DFT results

With HSE06-D3//r²SCAN+rVV10, we obtain for CH3 adsorbed on amorphous SiO2 with 4.1 OH per nm² (coverage 0.69 per nm², intact) (remark: the same calculation in r2SCAN+rVV10 missed its lab check; one small patch, and a learned potential made the glass; the surface is metastable, as it has a lower form) an electronic adsorption energy ΔE_ads, exothermic negative of -0.16 eV.
With rev-vdW-DF2//r²SCAN+rVV10, we obtain for HBr on Si(100)(2×1) with a single OH and a single H on each dimer, the OH groups aligned on one side of the row (molecular adsorption, coverage 0.85 nm⁻²) (remark: not checked against measurements; at best metastable, as a reacted form is lower in r2SCAN+rVV10) an electronic adsorption energy ΔE_ads, exothermic negative of -0.48 eV.